First-principles data

Task: estimate the a dielectric-dependent hybrid + spin-orbit coupling result for BaZrO3/SrZr0.5Ti0.5O3 on PbHfO3(001).
Answer: VBO (first layer − the second layer) -0.267 eV, calculated energy gap of the first layer 5.282 eV and calculated energy gap of the second layer 4.385 eV

Q: What does HSE06 + spin-orbit coupling give for an In0.1875Al0.625Ga0.1875N/Ga0.4375Al0.5625N heterostructure grown on GaN(0001) (remark: this method failed a lab check: barrier for holes)?
A: The VBO (first layer − the second layer) is 0.057 eV.

Q: What does a dielectric-dependent hybrid + spin-orbit coupling give for a PbSn0.5Zr0.5O3/SrSnO3 heterostructure grown on PbSn0.5Zr0.5O3(001)?
A: The VBO (first layer − the second layer) is 1.246 eV, the calculated energy gap of the first layer is 3.577 eV and the calculated energy gap of the second layer is 4.048 eV.

Task: estimate the a dielectric-dependent hybrid + spin-orbit coupling result for a β-Ga1.5Al0.5O3/β-In0.25Al0.75GaO3 heterostructure grown on β-Ga2O3(001) (remark: this method failed a lab check: barrier for holes).
Answer: VBO (first layer − the second layer) 0.054 eV

Task: estimate the HSE06 + spin-orbit coupling result for a Hg0.0625Zn0.9375S0.8125Te0.1875/GaP0.4375As0.5625 heterostructure grown on Ge(110).
Answer: VBO (first layer − the second layer) -0.697 eV, calculated energy gap of the first layer 2.085 eV and calculated energy gap of the second layer 1.595 eV

Q: What does a dielectric-dependent hybrid + spin-orbit coupling give for Sr0.5Pb0.5SnO3/Sr0.5Ca0.5ZrO3 on Sr0.5Ca0.5ZrO3(001)?
A: The VBO (first layer − the second layer) is 0.963 eV, the calculated energy gap of the first layer is 3.289 eV and the calculated energy gap of the second layer is 6.002 eV.

Task: estimate the a dielectric-dependent hybrid + spin-orbit coupling result for a K0.5Ag0.5Ta0.75Nb0.25O3/LaIn0.25Sc0.75O3 heterostructure grown on LaIn0.25Sc0.75O3(001).
Answer: VBO (first layer − the second layer) 0.316 eV, calculated energy gap of the first layer 3.153 eV and calculated energy gap of the second layer 6.370 eV

Q: What does a dielectric-dependent hybrid + spin-orbit coupling give for a BiAlO3/Bi0.5La0.5GaO3 heterostructure grown on BiAlO3(001)?
A: The VBO (first layer − the second layer) is 0.383 eV, the calculated energy gap of the first layer is 2.973 eV and the calculated energy gap of the second layer is 3.873 eV.

Q: What does HSE06 + spin-orbit coupling give for a Sn0.125Ge0.875/Ga0.6875In0.3125P heterostructure grown on GaAs(110)?
A: The VBO (first layer − the second layer) is 1.219 eV, the calculated energy gap of the first layer is 0.268 eV and the calculated energy gap of the second layer is 1.924 eV.

Q: What does HSE06 + spin-orbit coupling give for In0.5625Al0.4375P/Zn0.5Cd0.5S on Ge(110)?
A: The VBO (first layer − the second layer) is 0.912 eV, the calculated energy gap of the first layer is 2.101 eV and the calculated energy gap of the second layer is 2.544 eV.

Task: estimate the HSE06 + spin-orbit coupling result for an InP/Zn0.1875Cd0.3125Mg0.5Se heterostructure grown on InP(110).
Answer: VBO (first layer − the second layer) 0.843 eV, calculated energy gap of the first layer 1.384 eV and calculated energy gap of the second layer 2.511 eV

Task: estimate the a dielectric-dependent hybrid + spin-orbit coupling result for a Pb0.5Ba0.5ZrO3/SrSnO3 heterostructure grown on BaSnO3(001).
Answer: VBO (first layer − the second layer) 1.117 eV, calculated energy gap of the first layer 4.289 eV and calculated energy gap of the second layer 3.928 eV

Task: estimate the a dielectric-dependent hybrid + spin-orbit coupling result for a CaTi0.25Zr0.75O3/LaGaO3 heterostructure grown on GdScO3(001).
Answer: VBO (first layer − the second layer) -0.236 eV, calculated energy gap of the first layer 4.996 eV and calculated energy gap of the second layer 5.561 eV

In the lab, the interface of SrTiO3 with LaAlO3 shows a valence band offset of 0.35 eV (SrTiO3's edge is the higher, LaAlO3 film grown by molecular beam epitaxy on SrTiO3, core-level photoemission).
Task: estimate the a dielectric-dependent hybrid + spin-orbit coupling result for a SrTiO3/LaAlO3 heterostructure grown on NdGaO3(001).
Answer: VBO (first layer − the second layer) 0.184 eV, calculated energy gap of the first layer 3.520 eV and calculated energy gap of the second layer 5.436 eV

Task: estimate the a dielectric-dependent hybrid + spin-orbit coupling result for KTaO3/PbHf0.75Sn0.25O3 on PbHf0.75Sn0.25O3(001).
Answer: VBO (first layer − the second layer) -0.617 eV, calculated energy gap of the first layer 3.541 eV and calculated energy gap of the second layer 3.569 eV

Task: estimate the HSE06 + spin-orbit coupling result for a Zn0.9375Cd0.0625S0.375Se0.625/Sn0.03125Ge0.96875 heterostructure grown on Ge(110).
Answer: VBO (first layer − the second layer) -1.746 eV, calculated energy gap of the first layer 2.372 eV and calculated energy gap of the second layer 0.579 eV